Calculated properties

α-cristobalite SiO2 cut along the (101) plane and hydroxylated to 4.9 Q³ Si–OH groups per nm², etch step (*O)HfF3 + HF(g) → *OH + HfF4(g) (HF breaking the last Hf-O back bond; once the site has reacted with 2 HF; Hf in place of the reacting Si atom; the site also has a dative bond to *OH), in-plane cell area of 1.63 nm² by transition-state theory on rev-vdW-DF2//r2SCAN+rVV10 (remark: r2SCAN+rVV10 missed its lab check on barriers; the products lie above the transition state; the reference surface relaxed to a lower form) → log10 of the rate of crossing the barrier in s⁻¹ (from the gas at 1 Torr, per free site, 250 °C) 1.7, log10 of the rate of crossing the barrier in s⁻¹ (from the gas at 1 Torr, per free site, 600 °C) 1.7, log10 of the rate constant of crossing the barrier in s⁻¹ (from the adsorbed state, 25 °C) 1.1, log10 of the rate constant of crossing the barrier in s⁻¹ (from the adsorbed state, 250 °C) 5.6, log10 of the rate constant of crossing the barrier in s⁻¹ (from the adsorbed state, 600 °C) 7.9
Cl-terminated Si(111) (one Cl per surface Si atom), etch step (*Si)3SiCl + HF(g) → (*Si)3SiF + HCl(g) (HF replacing Cl), in-plane cell area of 1.15 nm² by transition-state theory on RPBE//r2SCAN+rVV10 (remark: r2SCAN+rVV10 missed its lab check on barriers; a higher saddle may lie on the way) → log10 of the rate of crossing the barrier in s⁻¹ (from the gas at 1 Torr, per free site, 25 °C) -25.9, log10 of the rate of crossing the barrier in s⁻¹ (from the gas at 1 Torr, per free site, 250 °C) -13.6, log10 of the rate of crossing the barrier in s⁻¹ (from the gas at 1 Torr, per free site, 600 °C) -7.0
otherwise hydrogen-terminated Si(001) 2x1 surface, reaction SiCl4(g) → SiCl3* + Cl* (dissociative adsorption) at neighbouring atoms of two dimers in one row (bare Ge and bare Ge), surface supercell of 2.36 nm² by transition-state theory on rev-vdW-DF2//r2SCAN+rVV10 (remark: r2SCAN+rVV10 missed its lab check on barriers; a barrierless path may exist) → log10 of the rate of crossing the barrier in s⁻¹ (from the gas at 1 Torr, per free site, 400 °C) 2.2, log10 of the rate of crossing the barrier in s⁻¹ (from the gas at 1 Torr, per free site, 600 °C) 2.2, log10 of the rate of crossing the barrier in s⁻¹ (from the gas at 1 Torr, per free site, 800 °C) 2.2, log10 of the rate of crossing the barrier in s⁻¹ (from the gas at 1 Torr, per free site, 1000 °C) 2.2, log10 of the rate constant of crossing the barrier in s⁻¹ (from the adsorbed state, 400 °C) 10.5, log10 of the rate constant of crossing the barrier in s⁻¹ (from the adsorbed state, 600 °C) 10.9
4H-SiC(0001) with a monolayer of F (one on each outermost Si atom), etch step (*C)3SiF + H(g) → (*C)2SiHF + *C• (H• breaking the Si-C back bond, from the Si side), in-plane cell area of 0.98 nm² by transition-state theory on r2SCAN+rVV10 (remark: this method missed its lab check on barriers; a higher saddle may lie on the way; a lower path may exist; on the hexagonally stacked one of this polytype's two terraces; semilocal DFT tends to lower or remove radicals' barriers) → log10 of the rate of crossing the barrier in s⁻¹ (from the gas at 1 Torr, per free site, 25 °C) -11.9, log10 of the rate of crossing the barrier in s⁻¹ (from the gas at 1 Torr, per free site, 250 °C) -4.7, log10 of the rate of crossing the barrier in s⁻¹ (from the gas at 1 Torr, per free site, 600 °C) -0.9